{"formula": "GaF3(01-12) surface at a six-coordinate site", "case": "top Ga atom (originally bonded to 6 F) carrying 3 acac (the surface has 3 F fewer), 2.01 nm² surface cell", "xc": "r2SCAN+rVV10", "remark": "a state may be metastable", "Bader charge of the Ga atom [e]": 2.10, "total ligand charge by Bader partitioning [e]": -1.63, "Ga atom outward displacement [angstrom]": 1.65, "minimum bond length of the Ga atom to the surface [angstrom]": 1.92, "remaining surface coordination of the Ga atom, ligands excluded": 2}
{"formula": "GaN(0001) with 3 Cl per 4 outermost Ga atoms", "case": "top Ga atom (originally bonded to 3 N and 2 Cl) carrying 2 dmae (the surface has 2 Cl fewer; dmae = 2-dimethylaminoethoxide), 1.05 nm² surface cell", "xc": "r2SCAN+rVV10", "remark": "a state may be metastable; crowded by its periodic images; the polar slab has an unscreened field", "Bader charge of the Ga atom [e]": 1.76, "total ligand charge by Bader partitioning [e]": -1.25, "Ga atom outward displacement [angstrom]": 0.02, "minimum bond length of the Ga atom to the surface [angstrom]": 1.96, "remaining surface coordination of the Ga atom, ligands excluded": 3}